Simulation summary

Within r2SCAN, monoclinic InGa$_3$AlPAs$_4$ in No. 8 is found to have a hole mass (harmonic mean over directions) of 0.324 m_e and an energy of mixing from Ga4AlPAs4 and In4AlPAs4 in the Imm2 structure of 10.29 meV/atom.
Within LDA, rhombohedral KRbSn$_2$O$_3$ in No. 166 is found to have a hole mass (harmonic mean over directions) of 0.157 m_e, a shear modulus (Hill average) of 24.87 GPa, a Young's modulus (Hill average) of 59.95 GPa, an elastic constant C11 of 89.27 GPa, an elastic constant C12 of 26.25 GPa and an elastic constant C13 of 7.21 GPa.
Within GFN1-xTB (tight binding), triclinic Ge$_3$CSi$_{16}$ in No. 1 is found to have a hole mass (harmonic mean over directions) of 0.342 m_e and an energy of mixing from GeSi4 and CSi4 in the Cm structure of 5.596 meV/atom.
WMoO4 in Cm was studied in PBE, where its hole mass (harmonic mean over directions) equals 0.486 m_e.
rhombohedral ZnCdGeSiO$_6$ in No. 146 was studied in LDA (remark: doubtful), where its hole mass (harmonic mean over directions) equals 2.153 m_e.
A 2D slab of trigonal Sn$_2$GeSe$_6$ in No. 162 (thickness of 2 layers) was studied in r2SCAN, where its hole mass (harmonic mean over directions) equals 0.322 m_e.
cubic Na$_3$OCl in No. 221 was studied in PW91, where its hole mass (harmonic mean over directions) equals 1.766 m_e.
Within PBEsol, monoclinic Mn$_2$NbVO$_7$ in No. 8 is found to have a hole mass (harmonic mean over directions) of 1.206 m_e, a shear modulus (Hill average) of 32.78 GPa, a Young's modulus (Hill average) of 89.29 GPa, a highest zone-centre vibration of the computed cell of 846.5 cm⁻¹, a largest spin moment on one atom of 3.792 μB and an energy of mixing from Mn2V2O7 and Mn2Nb2O7 in the C2/m structure of 0.890 meV/atom.
Within PBEsol, NaLiVBiO6 in R3 (remark: doubtful) is found to have a hole mass (harmonic mean over directions) of 1.664 m_e.
monoclinic Mg$_2$HfZrTi$_2$O$_{10}$ in No. 8 was studied in PBEsol, where its hole mass (harmonic mean over directions) equals 3.062 m_e and its energy of mixing from MgZrTiO5 and MgHfTiO5 in the Amm2 structure equals 0.030 meV/atom.
orthorhombic Sn$_2$SiGeO$_8$ in No. 71 was studied in PBE, where its hole mass (harmonic mean over directions) equals 1.546 m_e, its highest zone-centre vibration of the computed cell equals 756.3 cm⁻¹ and its energy of mixing from SnGeO4 and SnSiO4 in the Cmmm structure equals 3.829 meV/atom.
monoclinic Ba$_4$Cl$_5$F$_3$ in No. 6 was studied in PBEsol (remark: doubtful), where its hole mass (harmonic mean over directions) equals 2.507 m_e.
Within PBEsol, trigonal Mg$_3$ZnGe$_2$O$_8$ in No. 164 (remark: doubtful) is found to have a hole mass (harmonic mean over directions) of 1.472 m_e.
A sheet of 2H-WSSe in P63mc (2 layers) was studied in GLLB-SC, where its hole mass (harmonic mean over directions) equals 1.064 m_e.
Within r2SCAN, MgCdHgTe3 in C222 is found to have a hole mass (harmonic mean over directions) of 0.226 m_e and an energy of mixing from MgHg2Te3 and MgCd2Te3 in the I-4m2 structure of 1.813 meV/atom.
Within PBEsol, Al5In2GaAs8 in I-4m2 is found to have a hole mass (harmonic mean over directions) of 0.167 m_e and an energy of mixing from InGa3As4 and Al3InAs4 in the P-43m structure of 1.081 meV/atom.